orthorhombic Sr2Na2AsPO8 in Amm2 by r2SCAN+D3(BJ) -> hole effective mass (harmonic mean over directions) 3.170 mₑ
orthorhombic HRhS2 in Pmn2_1 by rVV10 -> hole effective mass (harmonic mean over directions) 0.925 mₑ, G_VRH 28.70 GPa, Hill Young's modulus EH 71.11 GPa, Poisson's ratio from the Hill-averaged bulk and shear moduli 0.239
Ba2MgSe2Cl2 in I4/mmm by BLYP -> hole effective mass (harmonic mean over directions) 0.762 mₑ, C11 53.24 GPa, C12 16.79 GPa, C13 18.96 GPa, C33 50.54 GPa
orthorhombic ordered BaSe0.8Te0.2 in Immm by GGA-PBEsol -> hole effective mass (harmonic mean over directions) 0.476 mₑ, G_VRH 21.56 GPa, Hill Young's modulus EH 54.43 GPa, Poisson's ratio from the Hill-averaged bulk and shear moduli 0.262, longitudinal sound speed in the polycrystalline material 3.603 km/s
tetragonal MgLi2SnTe4 in I-4 by r²SCAN -> hole effective mass (harmonic mean over directions) 0.461 mₑ
rhombohedral RbIrS2 in R-3m by GGA-PBEsol -> hole effective mass (harmonic mean over directions) 0.802 mₑ, G_VRH 44.12 GPa, Hill Young's modulus EH 111.3 GPa, C11 181.5 GPa, C12 53.19 GPa
cubic ordered LiMg0.75Zn0.25As in P-43m by SCAN -> hole effective mass (harmonic mean over directions) 0.278 mₑ, mixing energy relative to LiMgAs and LiZnAs in the F-43m structure 12.40 meV per atom
orthorhombic ZnGa2O4 (zinc gallate) in Imma by HISS (remark: doubtful) -> hole effective mass (harmonic mean over directions) 1.664 mₑ
orthorhombic Cs2AgAuTiS4 in C222 by GGA-PBEsol -> hole effective mass (harmonic mean over directions) 0.752 mₑ, G_VRH 17.26 GPa, Hill Young's modulus EH 43.57 GPa, Γ-point frequency of the computational cell's topmost phonon branch 403.8 cm⁻¹, mixing energy relative to Cs2Ag2TiS4 and Cs2Au2TiS4 in the C222 structure 0.736 meV per atom, Poisson's ratio from the Hill-averaged bulk and shear moduli 0.262
orthorhombic ordered Al2Zr0.5Ti0.5O5 in Amm2 by LDA -> hole effective mass (harmonic mean over directions) 1.072 mₑ
tetragonal InPO4 (indium phosphate) in I-4 by WC -> hole effective mass (harmonic mean over directions) 3.106 mₑ, G_VRH 6.42 GPa, Hill Young's modulus EH 17.33 GPa, C11 33.27 GPa, C12 4.23 GPa
orthorhombic ordered Sc0.5In0.5N in Pmn2_1 by GGA-PBEsol -> hole effective mass (harmonic mean over directions) 1.095 mₑ, G_VRH 45.94 GPa, Hill Young's modulus EH 124.4 GPa, Poisson's ratio from the Hill-averaged bulk and shear moduli 0.354, longitudinal sound speed in the polycrystalline material 6.194 km/s
monoclinic ordered GaP0.6As0.4 in Cm by AK13 -> hole effective mass (harmonic mean over directions) 0.273 mₑ
orthorhombic Ba2HfOS3 in Immm by PBEsol+U -> hole effective mass (harmonic mean over directions) 0.599 mₑ, G_VRH 38.18 GPa, Hill Young's modulus EH 98.07 GPa, Poisson's ratio from the Hill-averaged bulk and shear moduli 0.284, longitudinal sound speed in the polycrystalline material 4.708 km/s
monoclinic Sc3BiAs4O16 in P2 by HISS -> hole effective mass (harmonic mean over directions) 1.159 mₑ, mixing energy relative to BiAsO4 and ScAsO4 in the Pbcn structure 17.84 meV per atom
FrKF2 in R-3m by r2SCAN+D3(BJ) (remark: doubtful) -> hole effective mass (harmonic mean over directions) 3.209 mₑ